Calculated properties

Hg2MgSeTe2 [P3m1]
functional: r²SCAN
atomic volume: 32.5 Å^3/atom